Simulation summary

Formula	System	Theory	Remark	Initial-state Ga 1s binding-energy shift (relative to its element's mean in the defect-free film) [eV]	Initial-state Ga 1s binding-energy shift (relative to the same atom without the defect) [eV]
amorphous phase of InGaZnO4 (3 K/ps quench)	Ga atom (bonded to 4 O; 3.10 Å from the defect) at an O vacancy (charge 0; the missing O was bonded to 1 In, 1 Ga and 1 Zn; nearest metals In at 1.7 Å, Zn at 2.0 Å, Ga at 2.1 Å, Zn at 2.8 Å and Ga at 3.1 Å)	DFT (r2SCAN)	not checked against measurements; a learned potential made the glass; it may ionize in a larger cell; with the core hole its sign may differ	0.29	0.02